Relaxed structures from a DFT study of the aqueous cleavage of the Ga-O bond of [Ga(OH)3-OSi(OH)3]⁻ (a cluster model of a silicate of Ga) by F⁻; 3 further explicit waters

They can include metastable forms and fragments. Learned potentials proposed many of the starting structures.

An intermediate (1 F, 1 Ga, 12 H, 10 O and 1 Si atoms, charge -2, singlet), relaxed in B3LYP-D4 in a continuum of water:
25
pbc="F F F"
O 1.326 1.751 0.929
Si -0.253 1.235 1.065
O -0.938 2.284 2.163
O -1.051 1.336 -0.315
O -0.263 -0.26 1.72
Ga 0.164 -1.954 1.182
O -0.717 -2.38 -0.404
O 2.016 -2.1 1.065
O -2.897 -0.621 -0.554
F -0.432 -3.103 2.489
O 2.61 -0.097 -0.717
O -1.003 3.595 -1.651
O 0.174 -0.314 -2.067
H 1.883 1.168 0.36
H -0.558 2.282 3.054
H -0.067 3.786 -1.805
H -0.664 -3.322 -0.626
H 2.293 -2.978 0.765
H -2.268 -1.374 -0.524
H 2.503 -0.859 -0.094
H 1.825 -0.178 -1.311
H -2.286 0.16 -0.457
H -1.005 2.733 -1.127
H -0.108 -1.156 -1.645
H -0.286 0.365 -1.497

The products' complex (1 F, 1 Ga, 12 H, 10 O and 1 Si atoms, charge -2, singlet), relaxed in B3LYP-D4 in a continuum of water:
25
pbc="F F F"
O -0.909 1.347 2.138
Si 0.685 1.619 2.366
O 0.904 2.762 3.527
O 1.432 0.29 2.961
O 1.383 2.149 0.981
Ga 0.413 -1.286 -0.333
O -1.239 -0.521 0.412
O 0.961 -1.788 1.424
O -0.584 -2.427 -1.486
F 2.069 -2.073 -1.047
O -1.004 1.4 -2.555
O -2.363 -1.045 -2.882
O 1.005 0.428 -0.975
H -1.102 0.617 1.44
H 0.628 3.669 3.328
H 1.279 -0.546 2.413
H -1.797 -0.207 -0.314
H 1.792 -2.277 1.337
H 0.036 -2.919 -2.043
H -3.188 -1.093 -2.376
H -1.539 0.588 -2.694
H -0.251 1.087 -1.993
H 1.263 1.534 0.191
H 1.834 0.293 -1.457
H -1.707 -1.6 -2.362
